harmonic transition-state theory on optB88-vdW//rev-vdW-DF2 run on the reaction NHNH* → NHN* + H* on Rh(100) (remark: the same calculation in rev-vdW-DF2 missed its lab check on barriers) finished: log10 k_fwd (s⁻¹) at 200 °C = 2.6, log10 k_fwd (s⁻¹) at 300 °C = 4.5, log10 k_fwd (s⁻¹) at 400 °C = 5.9, log10 of the backward rate constant in site⁻¹ s⁻¹ at 300 °C and unit coverages = 3.8, log10 of the reactive uptake coefficient per gas-surface collision at T = 300 °C = 0.0
r2SCAN on r2SCAN+rVV10 geometries run on bare Mo(110), I atom (bonded to H, and to 2 Mo of the surface) of intact adsorbed HI, coverage 0.89 per nm² (remark: at best metastable, as a reacted form is lower) finished: Q_Bader of I (ground state) = -0.01 e, QTAIM charge of I in the presence of the core hole, including the hole's charge = 0.11 e, Bader electrons gained by the adsorbate upon core-hole creation (overestimates the charge transfer) = 0.89
r2SCAN ΔSCF run on AlN, (Ca_Al + Hf_Al) complex, charge 0, atom: Hf with 5 N at 1.98 to 2.84 Å, part of the defect (remark: such values missed their lab check, which had only other elements; the frozen core may make Hf's shifts 10 to 20% too large) finished: ΔE_B(Hf 4f) relative to Hf_Al (q = +1) = -0.77 eV, initial-state term of ΔE_B(Hf 4f) (reference: Hf on the Al site, defect charge +1) = -0.75 eV, final-state contribution to the Hf 4f core-level shift relative to Hf on the Al site in charge state +1 = -0.02 eV
PBEsol on HSE06 geometries run on baddeleyite-type HfO2, (Ba_Hf + Cu_i) complex, charge 0, spin 1/2, about C1 symmetry, nucleus: Hf with 7 O at 2.06 to 2.22 Å and 1 Cu at 2.55 Å, 2.55 Å from the atom with the most spin (remark: hardly checked against measurements for such a metal; the isotropic part lacks core polarization) finished: isotropic hyperfine coupling constant of ¹⁷⁷Hf = -5.50 MHz, ¹⁷⁷Hf anisotropic hyperfine parameter b (A∥ = a + 2b) = -0.21 MHz